{"compound": "FeIr3(1 1 1) surface", "space_group": "Pm-3m, no. 221", "method": "BEEF-vdW, on RPBE's structures", "H adsorption energy (BEEF-vdW) [eV]": -0.28, "O adsorption energy (BEEF-vdW) [eV]": 0.34, "BEEF-vdW adsorption energy of H relative to that of O [eV]": -0.61}
{"compound": "Co4Ga3Ge(0 0 1) surface", "space_group": "P4/mmm, no. 123", "method": "BEEF-vdW, on RPBE's structures", "H adsorption energy (BEEF-vdW) [eV]": 0.21, "ΔE_CO* (BEEF-vdW) [eV]": -0.43, "BEEF-vdW adsorption energy difference E_ads(H) − E_ads(CO) [eV]": 0.64}
{"compound": "L12 FePd3", "space_group": "Pm-3m", "system": "(111) surface", "method": "BEEF-vdW, on RPBE's structures", "H adsorption energy (BEEF-vdW) [eV]": -0.21, "O adsorption energy (BEEF-vdW) [eV]": 0.62, "BEEF-vdW adsorption energy of H relative to that of O [eV]": -0.83}
{"compound": "Ti2Be2Ga(0 1 0) surface", "space_group": "Cmmm, no. 65", "method": "BEEF-vdW, on RPBE's structures", "H adsorption energy (BEEF-vdW) [eV]": -0.68, "ΔE_CO* (BEEF-vdW) [eV]": -3.45, "BEEF-vdW adsorption energy difference E_ads(H) − E_ads(CO) [eV]": 2.77}
{"compound": "CoIn3(1 1 1) surface", "space_group": "P42/mnm, no. 136", "method": "BEEF-vdW, on RPBE's structures", "H adsorption energy (BEEF-vdW) [eV]": -0.17, "ΔE_OH* (BEEF-vdW) [eV]": -0.30, "BEEF-vdW adsorption energy difference E_ads(H) − E_ads(OH) [eV]": 0.13}
{"compound": "Zr3PbN(1 3 0) surface", "space_group": "Cmcm, no. 63", "method": "BEEF-vdW, on RPBE's structures", "H adsorption energy (BEEF-vdW) [eV]": -1.20}
{"compound": "VZnAl2(1 1 1) surface", "space_group": "P4/mmm, no. 123", "method": "BEEF-vdW, on RPBE's structures", "H adsorption energy (BEEF-vdW) [eV]": -0.24, "ΔE_OH* (BEEF-vdW) [eV]": -0.96, "BEEF-vdW adsorption energy difference E_ads(H) − E_ads(OH) [eV]": 0.72}
{"compound": "Pd6BeSb2(10-10) surface", "space_group": "P-62m, no. 189", "method": "BEEF-vdW, on RPBE's structures", "H adsorption energy (BEEF-vdW) [eV]": -0.14, "S adsorption energy (BEEF-vdW) [eV]": -0.98, "BEEF-vdW adsorption energy of H relative to that of S [eV]": 0.84}